Computed values

Calculations on CuNi14Pt (space group Amm2) with DFT-r2SCAN yield a density of states within about 0.4 eV of the Fermi level of 1.091 states/eV per atom, a spin polarisation near the Fermi level of -70.51 % and a largest spin moment on one atom of 0.832 μB.

With r²SCAN+rVV10, we obtain for a neutral iron monovacancy (VFe) in Ga2CuIr2FeHf2 (space group P-4m2) (32-atom host supercell) a density of states within about 0.4 eV of the Fermi level of 0.474 states/eV per atom, a spin polarisation near the Fermi level of -2.20 %, a net spin moment of the cell of 3.625 μB and a largest spin moment on one atom of 2.227 μB.

Calculations on a neutral zirconium monovacancy (VZr) (site 3 of 3) in Zr2S3 (space group P-31c) (40-atom host supercell) with MS0 yield a density of states within about 0.4 eV of the Fermi level of 0.364 states/eV per atom.

With AM05, we obtain for a neutral zinc monovacancy (VZn) (site 4 of 5) in Zn7NiY2 (space group P-4m2) (30-atom host supercell) a density of states within about 0.4 eV of the Fermi level of 0.600 states/eV per atom.